{"formula": "Mg2Fe2OTe3", "sg": "P-4m2", "case": "spins up-down-up-down", "xc": "LDA+U", "net moment [μB/atom]": 0.00}
{"formula": "Au8Fe", "sg": "I4/mmm", "xc": "PBEsol+SOC", "density of states within about 0.2 eV of the Fermi level [states/eV per atom]": 0.735, "largest spin moment on one atom [μB]": 3.070, "largest orbital moment on one atom, in size [μB]": 0.009}
{"formula": "CuGeF4", "sg": "C2/c", "case": "on the lattice of MnGeF4", "xc": "hybrid DFT (HSE06)", "net moment [μB/atom]": 0.17}
{"formula": "AlCuSSe", "sg": "Cc", "case": "P1 order with 67% unlike pairs", "xc": "hybrid DFT (HSE06)", "density [g/cm³]": 4.144, "mean distance to the nearest neighbour [Å]": 2.311}
{"formula": "CoBa2PO6", "sg": "Fm-3m", "case": "spins alternating (111) planes", "xc": "DFT (r2SCAN)", "net moment [μB/atom]": 0.00}
{"formula": "GdLaGeN2O2", "sg": "P3m1", "xc": "DFT-PBEsol", "energy of formation [eV/atom]": -1.82}
{"formula": "NiCu3Se2S2", "sg": "Cmm2", "xc": "hybrid DFT (HSE06)", "calculated band gap [eV]": 0.00}
{"formula": "wurtzite-derived Mg2PN3", "xc": "hybrid DFT (HSE06)", "calculated smallest direct gap [eV]": 5.845}
{"formula": "Co4Ni3Ga", "sg": "I4/mmm", "case": "-1% biaxial strain in the (001) plane", "xc": "PET-OMat-S (machine-learned potential)", "energy relative to the unstrained cell [meV/atom]": 1.921, "mean in-plane stress, positive in tension [GPa]": -2.838}
{"formula": "Al2CuPd6", "sg": "Fmmm", "xc": "MACE-MPA-0 (machine-learned potential)", "shear modulus (Hill average) [GPa]": 54.82, "Young's modulus (Hill average) [GPa]": 146.5, "Poisson's ratio (Hill average)": 0.336, "longitudinal speed of sound in a polycrystal [km/s]": 4.823, "transverse speed of sound in a polycrystal [km/s]": 2.396, "elastic Debye temperature [K]": 327.5}
{"formula": "Au5W", "sg": "P-62m", "xc": "DFT-PBEsol", "energy of formation [eV/atom]": 0.26}
{"formula": "C3H10Cl2N2O4", "sg": "P-1", "xc": "HSE06+D3(BJ)", "calculated band gap [eV]": 7.59}
{"formula": "cubic titanium trialuminide", "case": "-1.5% biaxial strain in the (001) plane", "xc": "hybrid DFT (HSE06)", "calculated band gap [eV]": 0.00, "lab value": "unstrained TiAl3 (phase not stated): band gap = 0 eV (metallic, no gap)"}
{"formula": "HfYSb", "sg": "P4/nmm", "xc": "r²SCAN+rVV10", "density of states within about 0.2 eV of the Fermi level [states/eV per atom]": 0.736}
{"formula": "HfNiLa2O6", "sg": "R-3", "xc": "r²SCAN+rVV10", "remark": "not the ground state", "net moment [μB/atom]": 0.20}
{"formula": "ordered Al0.25In0.5Ga0.25P0.75Sb0.25", "sg": "Pm", "case": "-0.8% biaxial strain in the (001) plane", "xc": "hybrid DFT (HSE06)", "longest distance from P to its first shell of neighbours [Å]": 2.625, "strain normal to the (001) plane [%]": 0.429}
{"formula": "In3Rh4Ti", "sg": "I4/mmm", "xc": "MACE-MPA-0 (machine-learned potential)", "remark": "doubtful: it relaxed to a cell whose proportions differ from the given one's by over 8%", "elastic constant C44 [GPa]": 75.22, "Poisson's ratio (Hill average)": 0.401, "longitudinal speed of sound in a polycrystal [km/s]": 4.030, "transverse speed of sound in a polycrystal [km/s]": 1.636, "elastic Debye temperature [K]": 216.6}
{"formula": "PbSi6CGe6", "sg": "Cm", "xc": "DFT (r2SCAN)", "shortest distance from Si to its first shell of neighbours [Å]": 1.938, "longest distance from Si to its first shell of neighbours [Å]": 2.442}
{"formula": "BiSrCs", "sg": "P4/nmm", "xc": "DFT (LDA)", "mean electron mass [m_e]": 0.16}
{"formula": "paratellurite (tellurium(IV) oxide)", "case": "+3% biaxial strain in the (001) plane", "xc": "LAK", "onset of strong absorption (10 per μm) [eV]": 3.856, "reflectance at 589 nm [%]": 15.46, "refractive index at 589 nm": 2.296, "extinction coefficient at 589 nm": 0.000, "refractive index at 193 nm": 1.869, "extinction coefficient at 193 nm": 1.368, "lab value": "unstrained TeO2 (P41212): refractive index = 2.35"}
{"formula": "ZnCuPdSr", "sg": "R3m", "case": "on the lattice of SrNiCuZn", "xc": "DFT (r2SCAN)", "mean distance to the nearest neighbour [Å]": 2.608, "mean distance from the Pd site to its 6 nearest neighbours [Å]": 2.541}
{"formula": "BaYCrNiO5", "sg": "P4mm", "xc": "hybrid DFT (HSE06)", "calculated band gap [eV]": 0.00}
{"formula": "TmCuGe", "sg": "P63mc", "case": "+2.4% uniaxial strain along [11-20], other dimensions held", "xc": "DFT-PBEsol", "density of states within about 0.2 eV of the Fermi level [states/eV per atom]": 2.865, "spin polarisation near the Fermi level [%]": -84.59, "largest spin moment on one atom [μB]": 1.450, "energy relative to the unstrained cell [meV/atom]": 5.973, "uniaxial stress, positive in tension [GPa]": 4.100}
{"formula": "In6IrO12", "sg": "R-3", "case": "+1% uniaxial strain along [0001]", "xc": "N12", "energy relative to the unstrained cell [meV/atom]": 0.604, "uniaxial stress, positive in tension [GPa]": 1.772}
{"formula": "Zn2Ge3", "sg": "C2/m", "xc": "DFT-PBEsol", "density of states within about 0.2 eV of the Fermi level [states/eV per atom]": 0.371}
{"formula": "Pt5ScP", "sg": "P4/mmm", "xc": "hybrid DFT (HSE06)", "density of states within about 0.2 eV of the Fermi level [states/eV per atom]": 0.132, "shear modulus (Hill average) [GPa]": 81.44, "Young's modulus (Hill average) [GPa]": 218.5, "elastic constant C11 [GPa]": 330.2, "elastic constant C12 [GPa]": 214.3, "elastic constant C13 [GPa]": 147.9}
{"formula": "Al2WNb3B2", "sg": "P3m1", "xc": "PET-OMat-S (machine-learned potential)", "volume [Å³/atom]": 15.0}
{"formula": "Na2SeS", "sg": "P63mc", "case": "-0.8% biaxial strain in the (10-10) plane", "xc": "GLLB-SC", "mean electron mass [m_e]": 0.49}
{"formula": "CoAlCl6", "sg": "C2/m", "xc": "r²SCAN+rVV10", "energy of formation [eV/atom]": -1.39}
{"formula": "In8CuCoNi2", "sg": "P422", "xc": "PET-OMat-S (machine-learned potential)", "remark": "without LO-TO splitting", "top optical phonon [cm-1]": 186}
{"formula": "HfMg3Se2Br6", "sg": "P21/c", "xc": "DFT (r2SCAN)", "remark": "doubtful", "mean electron mass [m_e]": 1.24}
{"formula": "AlGa5N3As3", "sg": "P3m1", "xc": "MS2", "density of states within about 0.4 eV of the Fermi level [states/eV per atom]": 0.102}